Computed values

Crystal, System, Method, Remark, Result
bare a-InGaZnO4, "surface Ga atom (bonded to 3 O, and to C of the adsorbate; 1.8 Å below the adsorbate-free surface's top heavy atom) beside intact adsorbed C2H4, surface coverage 0.86 nm⁻²", PBEsol ΔSCF on r2SCAN+rVV10 geometries, "its lab check passed, but had no case like this; one small patch, and a learned potential made the glass; a bond of the surface opens", core-level Ga 2p3/2 binding-energy shift (relative to the substrate's own line) -0.23 eV
bare GaN(10-10), "surface Ga atom (bonded to 3 N, and to Cl of the adsorbate; level with the adsorbate-free surface's top heavy atom) beside reacted SiH2Cl2 (split into ClH2Si (on Ga and N) and Cl (on Ga)), coverage 1.01 per nm²", HSE06 ΔSCF on r2SCAN+rVV10 geometries, "its lab check passed, but had no case like this; other products may be lower", core-level Ga 2p3/2 binding-energy shift (relative to the substrate's own line) 0.95 eV
"hydroxylated β-Ga2O3(010), with 5.8 terminal OH and 5.8 bridging OH per nm²", surface Ga atom (bonded to 5 O; 1.9 Å below the surface's top heavy atom; one of 4 alike), r2SCAN ΔSCF on r2SCAN+rVV10 geometries, "its lab check passed, but had no case like this", core-level Ga 2p3/2 binding-energy shift (relative to the substrate's own line) 0.11 eV; initial-state part of the Ga 2p3/2 shift (relative to the substrate's own line) -0.09 eV; final-state (screening) part of the Ga 2p3/2 shift (relative to the substrate's own line) 0.20 eV